Simulation summary

transition-state theory on optB88-vdW//r2SCAN+rVV10 predicts that the reaction MoCp2H2 → MoH2(C5H5)* + C5H5* (MoCp2H2 = bis(cyclopentadienyl)dihydridomolybdenum) at a full inhibitor layer of butanethiol (bound by BuSH → C4H9S* + ½ H2; 5.6 per nm²), less one molecule per cell, on bare TiN(100) surface (10 Pa gas pressure, 1.78 nm² cell) (remark: not checked against measurements; from a constrained structure, not a true saddle; the inhibitors move aside, over an unknown barrier; the reference layer relaxed to a lower form; with estimated vibrations) has a log10 of the rate constant of the reaction from the adsorbed state in s⁻¹ (250 °C) of -21.0.
r2SCAN with semicore states predicts that a Ga atom (bonded to 4 O at 1.83 to 1.88 Å) in InGaZnO4 (amorphous, low density, 4.75 g/cm³) (pristine structure from quench run 4) (remark: such values missed their lab check; a learned potential made the glass) has a quadrupole coupling C_Q of ⁷¹Ga of 16.7 MHz.
RPBE predicts that GB diffusion of In in the Σ5 (210)[001] symmetric tilt GB of fcc Cu (remark: the same calculation in r2SCAN missed its lab check; may depend on the cell's width) has an activation energy including any defect formation (along [001]) of 1.18 eV, an activation energy including any defect formation (along [1-20]) of 1.18 eV, an activation energy in the easiest direction minus the bulk's of -0.29 eV and an activation energy in the easiest direction minus the bulk's, plus the segregation energy of -1.09 eV.
ωB97M-V//ωB97X-D3(BJ) gives gaseous LaOCl (name: chlorooxolanthanum) a O 2p share of the orbital emptied by vertical ionization of 72 %, a La 5d share of the orbital emptied by vertical ionization of 7 %, a Cl 3p share of the orbital emptied by vertical ionization of 7 %, a La 5p share of the orbital emptied by vertical ionization of 4 %, a share of the orbital emptied by vertical ionization that lies outside the free atoms' occupied shells of 8 % and a root-mean-square radius of the orbital emptied by vertical ionization of 1.6 Å.
PBE0-D3(BJ)//ωB97X-D3(BJ) predicts that the gas-phase dissociative electron attachment e⁻ + Cu(acac)(CNMe) → Cu(CNMe)⁻ (as loosely held pieces) + acac (CNMe: methyl isocyanide, acac: acetylacetonato) (remark: not checked against measurements) has a thermochemical threshold energy at 0 K of 3.54 eV.
r²SCAN gives an In atom (bonded to 6 O at 2.10 to 2.31 Å) in amorphous multicomponent oxide with In, Ga and Zn cations in a mole ratio of 4:2:3 (pristine structure from quench run 1) (remark: such values missed their lab check, which had only other elements; a learned potential made the glass) a quadrupole coupling C_Q of ¹¹⁵In of 139 MHz and a field-gradient asymmetry η of 0.37.
r2SCAN+rVV10 predicts that a freestanding (-111)-oriented monoclinic Hf0.5Zr0.5O2 (P21/c) thin film with a thickness of 5 cation layers (interleaved Hf and Zr planes, top and bottom surfaces each with 1 NH3 adsorbed per 44 Å² cell) (remark: not checked against measurements) has an effective coordination number in cation layer 1 (counted from the surface, mean of both faces) of 6.15, an effective coordination number in cation layer 2 (counted from the surface, mean of both faces) of 6.8 and an effective coordination number in cation layer 3 (counted from the surface, mean of both faces) of 6.8.
r²SCAN predicts that a free-standing 0.61 nm diameter [110] nanowire of ZrN in Fm-3m (8 atoms per repeat, as Zr4N4) (remark: magnetic here, unlike the bulk, perhaps spuriously) has a mean change in bond length on relaxing from the ideal cut of -4.5 % and a largest distance between nuclei across the wire of 5.1 Å.
r2SCAN+rVV10 gives SiBr4 on the bare rhodium (111) surface (coverage 1.01 per nm², reacted: split into SiBr (on Rh) and 3 × Br (on Rh), 3 Br-Si bonds opened) (remark: this method missed its lab check; other products may be lower) a reactive adsorption energy from the gas (negative if exothermic) of -5.34 eV.
DD-PBE0 on HSE06 geometries predicts that an interstitial nickel atom in 4H-SiC (4H polytype, charge +1, spin 1/2, about Cs symmetry, nucleus: Si with 4 C at 1.85 to 2.00 Å and 1 Ni at 2.26 Å, 2.26 Å from the atom with the most spin) has a net spin on the atom (in its Voronoi cell) of 0.019 electrons.
PBEsol gives antipolar orthorhombic (Pbca) HfO2 co-doped with 3.12 cat.% In and 3.12 cat.% Ta (cell and ions relaxed to zero stress, single Hf30InTaO64 SQS cell) (remark: not checked against measurements) a computed band gap (counting any defect levels) of 3.77 eV.
r²SCAN gives a zinc atom occupying an aluminum lattice site in α-Al2O3 (in the q = -1 charge state) (remark: such values missed their lab check) an initial-state O 1s binding-energy shift from the perfect crystal (mean over 3 atoms 1.9 Å from the defect's centre) of -0.68 eV, an initial-state O 1s binding-energy shift from the perfect crystal (mean over 3 atoms 2.2 Å from the defect's centre) of -0.90 eV and an initial-state O 1s binding-energy shift from the perfect crystal (mean over 2 atoms 3.2 Å from the defect's centre) of -0.36 eV.